{"compound": "amorphous ternary oxide containing gallium and zinc in a mole ratio of 1 to 2", "system": "9 non-hydroxyl O atoms (those within 4 Å of the defect) at interstitial H (charge +1; as a hydroxyl; nearest metals Ga at 2.3 Å, Zn at 2.4 Å, Ga at 2.4 Å, Ga at 2.6 Å and Zn at 2.7 Å)", "method": "DFT (r2SCAN)", "remark": "not checked against measurements; a learned potential made the glass; without the cell's charged background, about 0.2 eV higher per unit of positive charge", "mean initial-state O 1s binding-energy shift (relative to the same atoms without the defect) [eV]": 0.14}
{"compound": "Ga₂O₃ in the amorphous state", "system": "12 O atoms (those within 4 Å of the defect) at interstitial H (charge -1; as H on metal; nearest metals Ga at 1.6 Å, Ga at 1.8 Å, Ga at 3.3 Å, Ga at 3.3 Å and Ga at 3.4 Å)", "method": "DFT (r2SCAN)", "remark": "not checked against measurements; a learned potential made the glass; usually not the lowest form at this charge; without the cell's charged background, about 0.2 eV higher per unit of positive charge", "mean initial-state O 1s binding-energy shift (relative to the same atoms without the defect) [eV]": -0.07}
{"compound": "amorphous ternary oxide containing indium and gallium in a mole ratio of 2 to 1", "system": "14 non-hydroxyl O atoms (those within 4 Å of the defect) at interstitial H (charge -1; as a hydroxyl; nearest metals In at 2.5 Å, Ga at 2.7 Å, In at 2.8 Å, In at 2.8 Å and Ga at 2.9 Å)", "method": "DFT (r2SCAN)", "remark": "not checked against measurements; a learned potential made the glass; it may ionize in a larger cell; metals trap two of the electrons, and in HSE06 such forms are almost never as stable as charge +1; includes a lasting rearrangement of the glass; without the cell's charged background, about 0.2 eV higher per unit of positive charge", "mean initial-state O 1s binding-energy shift (relative to the same atoms without the defect) [eV]": -0.15}
{"compound": "amorphous InGaZnO_x (In/Ga/Zn molar ratio 3/2/1)", "system": "13 O atoms (those within 4 Å of the defect) at an O vacancy holding one H (charge -1; as H on metal; the missing O was bonded to 1 In, 1 Ga and 2 Zn; nearest metals Ga at 1.8 Å, Zn at 2.1 Å, In at 2.4 Å, Zn at 2.7 Å and Ga at 3.2 Å)", "method": "DFT (r2SCAN)", "remark": "not checked against measurements; a learned potential made the glass; it may ionize in a larger cell; metals trap two of the electrons, and in HSE06 such forms are almost never as stable as charge +1; without the cell's charged background, about 0.2 eV higher per unit of positive charge", "mean initial-state O 1s binding-energy shift (relative to the same atoms without the defect) [eV]": 0.08}